Computed values

* orthorhombic SrLaAgS<sub>2</sub>Te in Cmcm, no. 63, neutral vacancy on the Te sublattice, 36-atom cell: r2SCAN0 theoretical largest gap near E<sub>F</sub> 2.606 eV, theoretical occupied-unoccupied gap 2.606 eV